Calculated properties

compound	symmetry	case	method	remark	result
ZrIr2Zn	P4/mmm, no. 123	+0.75% biaxial strain in the (110) plane	r2SCAN meta-GGA	-	volume per atom 15.7 A^3/atom
HgZnS2	Pna21	+1% biaxial strain in the (001) plane	DFT (PBEsol)	-	volume per atom 22.3 A^3/atom
SrMgTe2	R-3m	-	WC	-	electron effective mass 0.34 mₑ
ordered InAs0.25Sb0.75	P3m1, no. 156	-	BEEF-vdW	-	mean density of states in a window of roughly ±0.2 eV centred on EF 0.053 states/eV per atom
MoPt2-type VNi2	-	+1.6% biaxial strain in the (010) plane	r2SCAN meta-GGA	-	longest Ni bond length in the first coordination shell 2.559 angstrom; strain perpendicular to the (010) plane -2.192 %
TiGeSi	Imm2, no. 44	-	DFT-LDA	-	volume per atom 14.4 A^3/atom
Zn3InAlSe5S	R3, no. 146	-	r2SCAN meta-GGA	-	static dielectric constant 9.5
MnSiO3	R-3, no. 148	-	rigid-ion Morse (force field)	without LO-TO splitting	highest-frequency Γ mode without LO–TO splitting 903 1/cm
stannite-type Cu2ZnGeS4	-	-1.5% biaxial strain in the (001) plane, other dimensions held	CHGNet 0.3.0 (machine-learned potential)	-	lowest q = 0 optical phonon frequency ν_opt (minus sign if imaginary) 43.72 1/cm
Zr4MgSiC2	P-6m2	-	HSE06 hybrid DFT	doubtful: it includes the strain energy of another functional's geometry	heat of formation -0.72 eV per atom
ordered K0.75Na0.25Cl	Cmmm, no. 65	-	MACE-MPA-0 (machine-learned potential)	-	lowest q = 0 optical phonon frequency ν_opt (minus sign if imaginary) 63.69 1/cm
Cu2CdSnS2Se2	Fmm2, no. 42	-	HSE06 hybrid DFT	-	volume per atom 23.1 A^3/atom
Ti2PdNiZn2In2	P-4m2	-	AM05	-	heat of formation -0.29 eV per atom
Pb5S2Se2Te	R3m, no. 160	+1% uniaxial strain along [0001]	r2SCAN meta-GGA	-	lowest q = 0 optical phonon frequency ν_opt (minus sign if imaginary) 10.98 1/cm
LiMgHgAs	F-43m, no. 216	-	HSE06 hybrid DFT	-	heat of formation -0.42 eV per atom
CaSn2S3	P-3m1, no. 164	-	PET-MAD-S 1.6 (machine-learned potential)	-	GH 31.71 GPa; polycrystalline Young's modulus (Hill) 80.66 GPa; elastic modulus C11 94.95 GPa; elastic modulus C12 32.33 GPa; elastic modulus C13 45.80 GPa; elastic modulus C33 94.12 GPa
AgLuZn	P-62m, no. 189	-	r2SCAN meta-GGA	-	volume per atom 19.5 A^3/atom
LaAuGe2	R-3m, no. 166	-	DFT (PBEsol)	-	bulk elastic modulus 92 GPa
Si	Ia-3	+0.5% biaxial strain in the (111) plane	HSE06 hybrid DFT	-	E(ε) − E(0) 0.552 meV atom⁻¹; mean biaxial stress (tension positive) 1.037 GPa
Co2PdSn4	R-3m	+2.25% biaxial strain in the (0001) plane	r2SCAN+SOC	-	mean density of states in a window of roughly ±0.2 eV centred on EF 0.642 states/eV per atom; E(ε) − E(0) 10.76 meV atom⁻¹; mean biaxial stress (tension positive) 3.980 GPa
AlB2-type ScZn2	-	-	HSE06 hybrid DFT	doubtful: it includes the strain energy of another functional's geometry	heat of formation -0.37 eV per atom
Fr2Ga2P2O	C2/m, no. 12	-	r2SCAN+D3(BJ)-ATM	-	volume per atom 25.6 A^3/atom
Al2InP3	P3m1, no. 156	-	r2SCAN meta-GGA	-	ρ_calc 3.274 g/cm3; mean nearest-neighbor separation 2.391 angstrom; cell parameter a 3.967 angstrom; c-axis length 9.741 angstrom; average In-site bond length (4 nearest neighbors) 2.506 angstrom
SbGa3Se4TeS	Cm, no. 8	-	AK13	-	electron effective mass 0.52 mₑ